{"formula": "cubic boron nitride", "xc": "derived from r²SCAN and from AFQMC on cohesion (with the RPA's size correction)", "cohesive energy density (CED) by auxiliary-field QMC [eV/Å³]": 1.155}